r²SCAN+D3(BJ) gives Si substituting for Ge in ZrCuGeAs (P4/nmm) (12.5% Si) a density of states within about 0.4 eV of the Fermi level of 0.155 states/eV per atom.

PBEsol predicts that tetragonal NbCs2ClI5 (I4mm, #107) has a density of states within about 0.4 eV of the Fermi level of 0.757 states/eV per atom.

r2SCAN predicts that an Au substitutional on Rh (Au(Rh)) in cubic GaRhV6 (Pm-3, #200) (1/4 substitution) has a density of states within about 0.4 eV of the Fermi level of 1.085 states/eV per atom.

HSE06 predicts that a neutral C vacancy defect (v(C)) (site 2 of 4) in trigonal MoNb6TaC4 (P3m1, #156) (48-site supercell) has a density of states within about 0.4 eV of the Fermi level of 0.350 states/eV per atom.